## hexagonal Al<sub>3</sub>CuAuNiZr<sub>3</sub> (P-6)
WC results
near-Fermi-level density of states (DOS, window half-width ≈ 0.2 eV): 0.483 states/eV per atom

## beta-strontium disilicide
DFT-PBEsol results
near-Fermi-level density of states (DOS, window half-width ≈ 0.2 eV): 0.288 states/eV per atom
directionally averaged bare plasma frequency: 3.582 eV
ħω_p,ab: 3.900 eV
bulk resistivity × MFP, directional mean: 24.94 10⁻¹⁶ Ω m²
product of resistivity and electron mean free path in the ab plane: 21.71 10⁻¹⁶ Ω m²
c-axis resistivity–mean free path product: 35.48 10⁻¹⁶ Ω m²

## orthorhombic CuCo<sub>2</sub>Y<sub>2</sub> (Immm), using the Y<sub>2</sub>Ir<sub>2</sub>Cu cell parameters
DFT-r2SCAN results
near-Fermi-level density of states (DOS, window half-width ≈ 0.2 eV): 0.884 states/eV per atom
spin polarization P close to the Fermi level: -41.44 %
maximum local spin moment: 1.498 μ_B

## cubic Cu<sub>4</sub>TaMg (F-43m)
DFT (LDA) results
near-Fermi-level density of states (DOS, window half-width ≈ 0.2 eV): 0.708 states/eV per atom

## tetragonal CuZrMg (P4/nmm)
DFT-r2SCAN results
near-Fermi-level density of states (DOS, window half-width ≈ 0.2 eV): 0.385 states/eV per atom
directionally averaged bare plasma frequency: 4.559 eV
ħω_p,ab: 4.835 eV
c-axis Drude plasma frequency: 3.951 eV
bulk resistivity × MFP, directional mean: 15.63 10⁻¹⁶ Ω m²
product of resistivity and electron mean free path in the ab plane: 14.33 10⁻¹⁶ Ω m²

## hexagonal AgCs<sub>3</sub>Te (P6<sub>3</sub>/m)
optB88-vdW results
remark: doubtful
near-Fermi-level density of states (DOS, window half-width ≈ 0.2 eV): 0.369 states/eV per atom

## tetragonal Ga<sub>2</sub>ScLa (P4/mmm)
WC results
near-Fermi-level density of states (DOS, window half-width ≈ 0.2 eV): 0.633 states/eV per atom
mean carrier speed at the Fermi energy: 3.601 10⁵ m/s
directionally averaged bare plasma frequency: 3.709 eV
ħω_p,ab: 4.054 eV
c-axis Drude plasma frequency: 2.899 eV
bulk resistivity × MFP, directional mean: 17.59 10⁻¹⁶ Ω m²

## CsCuF5 (Immm)
DFT-HSE06 results
near-Fermi-level density of states (DOS, window half-width ≈ 0.2 eV): 0.069 states/eV per atom

## YPd2Al (P63/mmc), at 12 GPa
DFT-PBEsol results
near-Fermi-level density of states (DOS, window half-width ≈ 0.2 eV): 0.523 states/eV per atom

## Mg2RhAu4 (I4/mmm)
DFT-r2SCAN results
near-Fermi-level density of states (DOS, window half-width ≈ 0.2 eV): 0.315 states/eV per atom

## hexagonal W<sub>3</sub>Nb<sub>3</sub>Ge<sub>2</sub>Si (P-62m)
DFT-PBEsol results
near-Fermi-level density of states (DOS, window half-width ≈ 0.2 eV): 0.376 states/eV per atom
G<sub>Hill</sub>: 115.5 GPa
Hill-averaged Young's modulus: 298.1 GPa
c<sub>11</sub>: 390.4 GPa
c<sub>12</sub>: 169.1 GPa
c<sub>13</sub>: 173.5 GPa

## tetragonal Ga<sub>2</sub>AgGe (P4/mmm)
DFT-HSE06 results
remark: doubtful: the k-mesh, or the interpolation on it, may be too coarse
near-Fermi-level density of states (DOS, window half-width ≈ 0.2 eV): 0.363 states/eV per atom
mean carrier speed at the Fermi energy: 11.24 10⁵ m/s

## rhombohedral Ti<sub>3</sub>Te<sub>4</sub> (R-3m)
vdW-DF-C09 results
near-Fermi-level density of states (DOS, window half-width ≈ 0.2 eV): 1.200 states/eV per atom
spin polarization P close to the Fermi level: 74.32 %
maximum local spin moment: 1.403 μ_B

## SrMgAuSi2 (I-4m2)
DFT-HSE06 results
near-Fermi-level density of states (DOS, window half-width ≈ 0.2 eV): 0.188 states/eV per atom

## Rh2In2Sn (P-3m1)
DFT-PBEsol results
near-Fermi-level density of states (DOS, window half-width ≈ 0.2 eV): 0.435 states/eV per atom
G<sub>Hill</sub>: 54.47 GPa
Hill-averaged Young's modulus: 144.3 GPa
c<sub>11</sub>: 207.2 GPa
c<sub>12</sub>: 105.5 GPa
c<sub>13</sub>: 95.31 GPa

## rhombohedral GaMn<sub>2</sub>B<sub>6</sub> (R-3m), using the Al<sub>2</sub>GaB<sub>6</sub> cell parameters
vdW-DF-cx+SOC results
near-Fermi-level density of states (DOS, window half-width ≈ 0.2 eV): 0.416 states/eV per atom
maximum local spin moment: 2.654 μ_B
largest absolute orbital contribution to an atom's magnetic moment: 0.012 μ_B

## hexagonal RuNbZrC (P-6m2)
DFT (LDA) results
near-Fermi-level density of states (DOS, window half-width ≈ 0.2 eV): 0.591 states/eV per atom

## orthorhombic Sc<sub>4</sub>AsSe<sub>3</sub> (Cmmm), +1% (001) biaxial strain
DFT-r2SCAN results
near-Fermi-level density of states (DOS, window half-width ≈ 0.2 eV): 0.485 states/eV per atom
strain energy per atom: 2.012 meV atom⁻¹
average in-plane normal stress (+ tensile, − compressive): 1.573 GPa

## hexagonal AlAgTi<sub>6</sub> (P-6m2)
DFT (LDA) results
remark: doubtful: the average over energy may be far from the value at the Fermi level itself, and can even change the other way
near-Fermi-level density of states (DOS, window half-width ≈ 0.2 eV): 1.482 states/eV per atom

## Nb4AlC2P (P-6m2)
DFT-HSE06 results
near-Fermi-level density of states (DOS, window half-width ≈ 0.2 eV): 0.313 states/eV per atom

## trigonal Nb<sub>6</sub>CN<sub>2</sub> (P312)
r2SCAN+SOC results
near-Fermi-level density of states (DOS, window half-width ≈ 0.2 eV): 0.315 states/eV per atom

## tetragonal Al<sub>5</sub>RhRu<sub>4</sub> (P4/mmm)
DFT-r2SCAN results
near-Fermi-level density of states (DOS, window half-width ≈ 0.2 eV): 0.624 states/eV per atom

## tetragonal SnMoW (I4/mmm), +0.5% (001) biaxial strain
vdW-DF3-opt2 results
near-Fermi-level density of states (DOS, window half-width ≈ 0.2 eV): 0.358 states/eV per atom

## tetragonal Pd<sub>2</sub>Zr<sub>3</sub>Hf (P4mm), under 2 GPa pressure
DFT (LDA) results
near-Fermi-level density of states (DOS, window half-width ≈ 0.2 eV): 0.655 states/eV per atom